Computed values

HSE06 gives ThTa2O7 in P-1 a calculated width of the largest electronic gap close to E_F of 4.271 eV and a calculated occupied-unoccupied gap of 4.271 eV. HSE06+BSE gives the (001) surface of YAgS2 in P-421m (4.1 Å film) a lowest direct exciton binding energy of 1.157 eV and a lowest optically allowed excitonic transition energy of 2.776 eV. PBEsol gives an Al dopant on an In site (site 1 of 2) in a sheet of indium sesquitelluride (1 in every 14 substituted) a cell length a of 4.331 Å, a b lattice parameter of 4.334 Å, an out-of-plane distance between the outermost atoms of 7.489 Å, an average bond length at the dopant site (4 nearest neighbors) of 2.646 Å and a relative change in area per atom of 2.333 %. r2SCAN predicts that neutral antisite Au on the Ru sublattice in Sc3Ru2Au in P4/mmm (periodic cell with 24 atoms) has a mean radial displacement of the defect's first coordination shell (positive outward) of 0.060 Å and a largest host-atom relaxation distance of 0.065 Å. LDA gives a (110) film of MgInSnBi (about 7 Å thick (on the ordered crystal's own axes)) a DOS near E_F (about ±0.2 eV) of 0.561 states/eV per atom. r2SCAN gives the Mn2Fe2Co (10-11) surface in R-3m (8.4 Å slab) (remark: doubtful: the cell isn't fully relaxed) a DOS near E_F (about ±0.2 eV) of 0.820 states/eV per atom, a spin polarization near E_F of -26.69 % and a largest atomic spin magnetic moment of 3.788 Bohr magnetons. r2SCAN gives a Ti dopant on a Cr site in Nb3Cr in Fm-3m (1 in every 8 substituted) a cell length a of 6.416 Å, an average bond length at the dopant site (8 nearest neighbors) of 2.847 Å and a per-atom volume change ΔV/V_0 of 1.074 %. PBEsol gives neutral antisite Y on the Na sublattice (site 1 of 2) in Na2YScSe4 in P2/m (32-atom supercell, referenced to the pure elements) a formation energy of -0.59 eV. r2SCAN gives a P dopant on an O site in H2MnOCl2 in Pnma (P doping level: 25%) a cell length a of 9.189 Å, a b lattice parameter of 3.587 Å, a lattice parameter c of 12.63 Å and an average bond length at the dopant site (2 nearest neighbors) of 1.409 Å. r2SCAN gives a neutral O interstitial in CaMgLa2 in P4mm (32-atom cell) a DOS near E_F (about ±0.4 eV) of 1.108 states/eV per atom. HISS predicts that the (101) surface of Ti2Ge in I4/mcm (3.9 Å film) has a calculated bandgap energy of 0.00 eV. PBEsol gives MoRu4Al3 in I4/mmm a C33 of 407.4 GPa, a C44 of 110.6 GPa, a Hill-averaged Poisson ratio of 0.291, an isotropic aggregate V_P of 6.727 km s⁻¹, a transverse acoustic velocity v_T in polycrystalline form of 3.652 km s⁻¹ and a Debye temperature from elastic constants of 509.4 K. HSE06 predicts that Na2BaSiSe4 in I-42m has a calculated direct band gap of 3.185 eV. HSE06 gives the MgCd2STe2 (010) surface in Cm (6.6 Å slab) a surface energy γ of 0.32 J/m². vdW-DF-cx gives Se substituting for N in AgBC4N4 in P-43m (1 in 16) a calculated width of the largest electronic gap close to E_F of 2.696 eV and a calculated occupied-unoccupied gap of 0.000 eV. PBEsol+DMFT predicts that MgHfNi in P-62m has a long-time d-shell moment in the paramagnet (maximum over sites) of 0.041 Bohr magnetons, a maximum instantaneous local moment of a d shell of 1.031 Bohr magnetons and a quasiparticle mass renormalisation of 1.060. PBEsol predicts that a neutral Ta vacancy (site 2 of 2) in Zr3Ta2Ti3Si8 in Pm (32-atom cell, from the pure elements) has a formation energy of 2.36 eV. PBEsol gives the Ti4RuPd (101) surface in P4/mmm (5.8 Å slab) a DOS near E_F (about ±0.2 eV) of 1.163 states/eV per atom. r²SCAN+D3(BJ)-ATM predicts that the SrOs2O6 (11-20) surface in P-31m (10.6 Å slab) (remark: doubtful: the cells may differ in a second way, such as a distortion that only some of them made, so their differences needn't come from the stated change) has a surface energy γ of 0.82 J/m². HSE06 gives the neutral Ta vacancy (next to 8 Ta) in TiTa3 in P4/mmm (periodic cell with 32 atoms) a DOS near E_F (about ±0.4 eV) of 1.134 states/eV per atom. BLYP gives a neutral Mo-on-Ti antisite in TiMoNi2Al4 in Pmm2 (32-atom cell, from the pure elements) (remark: doubtful: it includes the strain energy of another functional's geometry) a formation energy of 0.49 eV. LDA predicts that a Bi dopant on a Ge site in orthorhombic magnesium germanium nitride in Pna2_1 (1 in every 8 substituted) (remark: doubtful: it includes the strain energy of another functional's geometry) has a ΔE_sub of 4.29 eV. PBEsol gives the L12 Pt3In (311) surface (7.2 Å slab) a work function of 4.99 eV. HSE06 predicts that the Pd6AuZn2 (001) surface in Fmmm (12.0 Å slab) has a DOS near E_F (about ±0.2 eV) of 0.339 states/eV per atom. rVV10 gives a neutral Ta-on-Nb antisite (site 2 of 2) in TaNb2WS8 in R3m (36-atom cell) a DOS near E_F (about ±0.4 eV) of 0.533 states/eV per atom. PBEsol gives Fr9Bi2Sb in Immm a DOS near E_F (about ±0.4 eV) of 0.582 states/eV per atom, a highest phonon frequency at q = 0 for the cell used in the calculation of 64.04 cm^-1 and an energy of mixing ΔE_mix (reference states: Fr3Bi and Fr3Sb, both in space group Fm-3m) of 0.179 meV per atom. PBEsol predicts that an Al dopant on a Zn site in Cs2MnZnF6 in Fm-3m (1 in every 4 substituted) (remark: doubtful: the moment doesn't fit the electron count, so bands are partly filled on this k-mesh) has a total spin moment per cell of 20.39 Bohr magnetons and a largest atomic spin magnetic moment of 4.386 Bohr magnetons. N12 gives a Co dopant on a Pt site (next to 8 Ni and 4 Pt) in Pt3Ni5 in Cmmm (1 in every 12 substituted) a DOS near E_F (about ±0.4 eV) of 1.542 states/eV per atom, a spin polarization near E_F of -42.79 %, a total spin moment per cell of 17.18 Bohr magnetons and a largest atomic spin magnetic moment of 1.832 Bohr magnetons. HSE06 predicts that an In dopant on a Sn site in K2SnHfSe4 in P2/m (1 in every 4 substituted) has a calculated width of the largest electronic gap close to E_F of 0.670 eV and a calculated occupied-unoccupied gap of 0.000 eV. PBEsol predicts that a (110) slab of PtCuAl (thickness ≈ 8 Å) has a work function of 4.66 eV. PBEsol predicts that MnRuCoSi in F-43m has a ΔH_f of -0.42 eV atom⁻¹. LDA predicts that neutral antisite Mg on the Cr sublattice in Mg2Cr3GaS8 in R-3m (28-atom supercell, referenced to the pure elements) (remark: not the ground state; doubtful: it includes the strain energy of another functional's geometry) has a formation energy of -0.72 eV.